First-principles data

According to HSE, the point defect Mn$_{\mathrm{Hf}}$ in monoclinic HfO$_2$ (spin-2 center in the -1 charge state, symmetry close to C1) has a net spin on all the Hf atoms of 0.03 electrons, a net spin on all the Mn atoms of 3.85 electrons and a net spin on all the O atoms of 0.12 electrons.
According to HISS, a Ga dangling bond back-bonded to three N atoms near the interface of SiO$_2$ on the polar faces of Al$_{0.25}$Ga$_{0.75}$N (0.6 Å into the Al0.25Ga0.75N from interface 1, the metal face, (0001), of Al0.25Ga0.75N against SiO2, total charge 0, reaction: Ga• + HF → Ga-F + H) (remark: one path at one site in one model; the released atom ends up bonded, not free; an end point may not be fully relaxed; the start is hardly a minimum; the path dips below its end; not checked against measurements) has a reaction energy (final less initial state) of -1.17 eV.
At the ωB97M-V/C-PCM//B3LYP-D4 with no outer waters level, ligand substitution in water ([Au(H$_2$O)$_2$]⁺ + C$_3$H$_4$N$_2$ ⇄ [Au(C$_3$H$_4$N$_2$)(H$_2$O)]⁺ + H$_2$O) (ligand, in any protonation state: pyrazole) (remark: the same calculation in ωB97M-V/SMD missed its lab check) shows a log10 of the binding constant at 25 °C of 12.1.
According to r²SCAN+rVV10, the Hf precursor TDMAH adsorbed on a bare (0001)-oriented Ru substrate (associative (non-dissociative) adsorption at 0.99 nm⁻²) (remark: this method missed its lab check) has an adsorption energy (negative if bound) of -4.00 eV.
At the DD-PBE0 level, O interstitial in amorphous Ga-Zn-O (Ga:Zn = 1:5) (Fermi energy at E$_C$, chemical potential set by ½O$_2$) (remark: a learned potential made the glass; not checked against measurements, and a related check on crystals missed) shows a standard deviation over sites of the formation energy (charge 0) of 0.14 eV and a standard deviation over sites of the formation energy (charge -2) of 0.20 eV.
According to rev-vdW-DF2, an ordered monolayer of the thiol C11H24S (R-SH → RS* + ½ H2, R = undecyl) on clean TiN(100) surface (areal density 3.74 nm⁻², 1-molecule supercell) (remark: not checked against measurements) has a reaction energy per molecule (from the uncoated surface and the gas, negative if favourable) of -1.97 eV, a reaction energy per area (from the uncoated surface and the gas, negative if favourable) of -7.4 eV/nm² and a work function of the uncoated surface of 3.20 eV.
At the ωB97M-V//PBE0-D3(BJ) level, the gas-phase reaction Ir(thd)(CO)2 + NH3 → Ir(NH2)(CO)2 + Hthd (thd: 2,2,6,6-tetramethyl-3,5-heptanedionato) (remark: not checked against measurements) shows a reaction enthalpy at 298 K of 137.6 kJ/mol, a Gibbs energy of reaction at 298 K and 1 bar of 122 kJ/mol, a Gibbs energy of reaction at 500 K and 1 bar of 110 kJ/mol and a Gibbs energy of reaction at 700 K and 1 bar of 98 kJ/mol.
According to ωB97M-V//ωB97X-D3(BJ), the gas-phase dissociation Ru(O2CH)2⁺ → Ru(O2CH) + O2CH⁺ (rearranged) (remark: not checked against measurements) has a dissociation energy at 0 K of 3.23 eV.
At the rev-vdW-DF2 level, an ordered monolayer of the amine C10H6F17N (R-NH2 → RNH2*, R = 1H,1H,2H,2H-perfluorodecyl) on clean (0001) facet of α-phase Al$_2$O$_3$ (areal density 2.56 nm⁻², 1-molecule supercell) (remark: not checked against measurements) shows a reaction energy per molecule (from the uncoated surface and the gas, negative if favourable) of -2.41 eV and a reaction energy per area (from the uncoated surface and the gas, negative if favourable) of -6.2 eV/nm².
According to DFT-LDA, Ni-substituted polar orthorhombic ZrO$_2$ with Ni on 3.12% of cation sites and 1.56% of the O sites vacant to compensate it (zero external stress, random alloy modelled by one Zr$_{31}$NiO$_{63}$ SQS) has a mean static permittivity (at fixed strain) of 24.2, a static permittivity along the long axis a (at fixed strain) of 20.9, a static permittivity along b (at fixed strain) of 25.9 and a static permittivity along the polar axis c (at fixed strain) of 25.6.
At the PBE0-D3(BJ)//ωB97X-D3(BJ) level, the gas-phase dissociative ionization e⁻ + MoMeF → MoMe⁺ + F + 2 e⁻ (remark: not checked against measurements) shows a thermochemical threshold energy at 0 K of 12.38 eV.
According to HSE06 on r²SCAN geometries, a Ga atom (bonded to 4 O; 3.53 Å from the defect) at an O vacancy holding one H (charge +1; as H on metal; the missing O was bonded to 2 In, 1 Ga and 1 Zn; nearest metals In at 2.1 Å, Zn at 2.2 Å, In at 2.2 Å, Ga at 2.4 Å and In at 3.6 Å) in amorphous InGaZnO_x (In/Ga/Zn molar ratio 10/1/1) (remark: such values missed their lab check; a learned potential made the glass) has a quadrupole coupling C_Q of ⁷¹Ga of -16.4 MHz.
At the r²SCAN level, w-GaN:La with La at 8.33% of cation sites ((0001)-oriented film at +1% epitaxial strain, biaxial, one Ga$_{44}$La$_4$N$_{48}$ special quasirandom structure, uniform switching through the hexagonal layered (h-BN-type) phase) (remark: not checked against measurements) shows a switching barrier of 461.8 meV per formula unit, an energy of the reversed state relative to the start, with the dopants left in place of 1.3 meV per formula unit and a spontaneous polarization (half the charge switched along c) of 122.0 μC/cm².
At the ωB97M-V/SMD//B3LYP-D4 level, the reaction producing ScF(OH)$_2$(H$_2$O) plus Sc(OH)$_3$(H$_2$O) from Sc(OH)$_2$(OScF(OH)(H$_2$O))(H$_2$O) and H$_2$O in aqueous medium (1 M undissociated species in pure water, implicit solvent only) (remark: checked against only a few measurements) shows a Gibbs energy of reaction at 25 °C of 36.4 kJ/mol and an electronic energy of reaction of 64.9 kJ/mol.
At the r²SCAN level, the point defect Ti$_{\mathrm{Al}}$ in Al$_7$BN$_8$ (Cm, No. 8) (ordered compound, not a random alloy, Wyckoff site 4b, 4 × N at d$_{avg}$ = 1.90 Å) (remark: this charge state isn't settled; may be far off, from a poor partition) shows a Bader charge of the Ti atom (defect charge -1) of 1.34 e.
According to RPBE//rev-vdW-DF2, an adlayer of CH on W(110) (1.14 nm² cell) (remark: at best metastable in rev-vdW-DF2; lies above a mixture of thinner and denser layers in rev-vdW-DF2) has a mean formation energy per adsorbate (11.4 per nm², against CH4(g) and H2(g)) of 1.07 eV.
According to ωB97M-V//ωB97X-D3(BJ), the gas-phase dissociative ionization e⁻ + CHF2CHF → CHF2⁺ + CHF + 2 e⁻ (parent molecule: 1,2,2-trifluoroethyl radical) (remark: not checked against measurements) has a thermochemical threshold energy at 0 K of 12.32 eV.
According to GGA-PBEsol, the interfacial nitrogen interstitial in coincidence-matched tetragonal WSi$_2$(110)/3C-SiC(111) with the SiC slab terminated by Si (one impurity atom per 0.71 nm², near-coincidence match of 4:9 surface cells, in-plane rotation 0.2°, misfit accommodated by straining SiC -1.7% and -2.5%) (remark: the same calculation in r2SCAN missed its lab check; an idealized interface, with no sites tried inside the SiC) has a Rice-Wang change in the work of separation per solute atom (negative if embrittling) (solute on the WSi2 fracture surface) of -0.57 eV.
According to optB88-vdW//r²SCAN+rVV10, an inhibitor layer of methanethiol (bound by MeSH → CH3S* + ½ H2) on pristine Mo(110) (slab cell with a surface area of 1.54 nm²) (remark: r2SCAN+rVV10 missed its lab check on layers' densities and losses; its electronic state is in doubt) has a reaction energy per added molecule (from 5.2 to 6.5 per nm²) of -1.69 eV, a reaction energy per added molecule (from 6.5 to 7.2 per nm²) of -1.25 eV, a reaction energy per added molecule (from 7.2 to 7.8 per nm²) of -1.07 eV and a reaction energy per added molecule (from 7.8 to 8.5 per nm²) of 0.11 eV.
At the rev-vdW-DF2 level, the reaction cyclo[CCCHCHCH]* → CHCHCCCH* on Co/Si-terminated CoSi(100) precovered with 16.2 Si per nm² (1.17 nm² cell) (remark: not checked against measurements; the surface itself rearranges; the layer rearranges into a lower form than its reference; an adsorbed state may be short-lived; the layer is metastable) shows a reaction energy (each species adsorbed separately) of 1.33 eV.
At the PBEsol ΔSCF on r²SCAN+rVV10 geometries level, a B atom (bonded to 3 Cl, and to Rh of the surface) of intact adsorbed BCl3 on bare Rh(111) (coverage 1.01 per nm²) (remark: not checked against measurements; at best metastable, as a reacted form is lower) shows a core-level B 1s binding-energy shift (relative to B bonded to 3 Cl in gaseous BCl3, after adding the adsorbate-free surface's work function) of -3.55 eV.
According to r²SCAN-D4//ωB97X-D3(BJ), the gas-phase dissociative electron attachment e⁻ + AcOH → OAc + H⁻ (parent molecule: acetic acid) (remark: not checked against measurements) has a thermochemical threshold energy at 0 K of 3.56 eV.
At the PBEsol at r²SCAN's lattice level, the O$_{\mathrm{As}}$–Si$_{\mathrm{Al}}$ complex in zinc-blende AlAs (charge +1, C3v symmetry, local vibrational mode: the 2nd highest of 5, mostly of atoms other than the defect's O and Si) (remark: may lie within the host's longitudinal optical band) shows a harmonic wavenumber (64-site cell, one k-point) of 402 cm-1.
At the DD-r²SCAN level, the point defect H$_{\mathrm{i}}$ in Si-I (total magnetic moment 0 μB for q = +1 and 1 μB for q = 0) (remark: one charge is never the lowest (negative U); such values missed their lab check) shows a vertical emission energy if radiative (electron capture at charge +1) of 0.23 eV, a vertical photoionization energy (electron release from charge 0) of 0.32 eV, a vertical emission energy if radiative (hole capture at charge 0) of 0.83 eV and a vertical photoionization energy (hole release from charge +1) of 0.92 eV.